| crystal | symmetry | system | method | result |
|---|---|---|---|---|
| α-Al2O3 | R-3c | Ge on Al's site next to interstitial H, charge -1, C3 symmetry | RPBE at r2SCAN's lattice | hydrogen–germanium bond distance in the defect center 1.502 Å |
| zinc blende SiGe | - | Ga_Si-H_i associate, an ordered alloy, charge 0, Cs symmetry | HSE06 at r2SCAN's lattice | H–Ge bond length at the defect (64-site supercell, single k-point) 1.577 Å |
| β-gallium(III) oxide | C2/m, no. 12 | Ge_Ga-H_i associate, charge 0, at a 4-fold site of Ga, C1 symmetry | RPBE at r2SCAN's lattice | hydrogen–germanium bond distance in the defect center 1.577 Å |